[DFT-LDA] LaSi2NbO8 (I-4m2): formation enthalpy = -3.1 eV per atom
[GGA-PBEsol] vacancy-ordered double perovskite PbCs2Cl6 (Fm-3m) (remark: doubtful: it includes the strain energy of another functional's geometry): formation enthalpy = -1.4 eV per atom
[PET-OMat-S (machine-learned potential)] Pd2SiGe (Pmc2_1): formation enthalpy = -0.5 eV per atom
[GGA-PBE] MoGeSi (I4mm) (remark: doubtful: it includes the strain energy of another functional's geometry): formation enthalpy = -0.3 eV per atom
[r²SCAN] Cd3Mg4O7 (C2/m): formation enthalpy = -2.1 eV per atom
[PET-OMat-S (machine-learned potential)] Janus SnSSe (P3m1), sheet, 1L (remark: doubtful: it includes the strain energy of another functional's geometry): formation enthalpy = -0.3 eV per atom
[vdW-DF] Ba3SiO5 (I4/mcm) (remark: doubtful: it includes the strain energy of another functional's geometry): formation enthalpy = -3.1 eV per atom
[r²SCAN+rVV10] Bi2Sb2SeTe5 (C2/m) (remark: doubtful: it includes the strain energy of another functional's geometry): formation enthalpy = -0.2 eV per atom
[r²SCAN] InTa4Te4Se4 (F-43m): formation enthalpy = -0.7 eV per atom
[GGA-PBEsol] GeSb2Te4 (R-3m): formation enthalpy = 0.0 eV per atom; vs measured: formation enthalpy = -79.14 kJ/mol, or -0.1172 eV/atom (layered tetradymite-like, 298 K, silver-saturated, extrapolated from 455-505 K, EMF of galvanic cells)
[GGA-PBE] Zn2CuNi (P4/mmm): formation enthalpy = -0.2 eV per atom
[PET-OMAD-S (machine-learned potential)] Cd2ZnTe3 (Pm): formation enthalpy = -0.4 eV per atom
[GGA-PBEsol] SiGe (R-3m): formation enthalpy = 0.0 eV per atom
[GGA-PBEsol] In6P2SbAs3 (Pm): formation enthalpy = -0.2 eV per atom
[GGA-PBE] Ni6ScC2Te2 (Pm) (remark: doubtful: it includes the strain energy of another functional's geometry): formation enthalpy = 0.0 eV per atom
[PBE+D3(BJ)] GaAlTeSe (P3m1): formation enthalpy = -0.4 eV per atom
[DFT-LDA] ilmenite-type LiAsO3 (R-3): formation enthalpy = -1.9 eV per atom
[r²SCAN+D3(BJ)] Zn3CdSe4 (P-43m) (remark: doubtful: it includes the strain energy of another functional's geometry): formation enthalpy = -0.8 eV per atom
[GGA-PBEsol] CaSb2 (P2_1/m) (remark: doubtful: it includes the strain energy of another functional's geometry): formation enthalpy = -0.7 eV per atom
[GGA-PBEsol] GaCsS2-mC16: formation enthalpy = -1.1 eV per atom
[r²SCAN] Zn2In2Se3S (P4/mmm): formation enthalpy = -0.5 eV per atom
[GGA-PBEsol] Zn2HgCdSe3S (Pm): formation enthalpy = -0.5 eV per atom
[DFT-LDA] Mo2S3Se (C2/m): formation enthalpy = -1.0 eV per atom
[r²SCAN+SOC] Pb2CGe (R3m) (remark: doubtful: it includes the strain energy of another functional's geometry): formation enthalpy = 1.0 eV per atom